NaLiIn2O4 (I-4) / r²SCAN+D3(BJ) (remark: doubtful: the cell and its end members may not have kept one structure) / mixing energy relative to NaInO2 and LiInO2 in the I-42d structure: 22.47 meV per atom